Computed values

RPBE on r²SCAN+rVV10 geometries gives a short-circuited W(110)/ZrO2(001)/W(110) capacitor with a polar Pca2_1 film (8 cation planes thick, bcc W strained to fit the film, abrupt single-domain model, polarization counted from cubic fluorite, with 1/2 O added and 1/2 H added for each outermost cation at its top interface) (remark: not checked against measurements) a difference between the polarities in the two interfaces' mean electron barrier (polarized up minus down) of -0.19 eV and an energy difference between the polarities (polarized up minus down) of 0.20 J/m².

RPBE on r²SCAN+rVV10 geometries predicts that a short-circuited TiN(111)/HfO2(001)/TiN(111) capacitor with a polar Pca2_1 film and Ti-terminated electrodes (8 cation planes thick, rock-salt TiN strained to fit the film, abrupt single-domain model, polarization counted from cubic fluorite, with 1/2 O added for each outermost cation at its top interface) (remark: not checked against measurements) has a difference between the polarities in the two interfaces' mean electron barrier (polarized up minus down) of -0.16 eV and an energy difference between the polarities (polarized up minus down) of 0.11 J/m².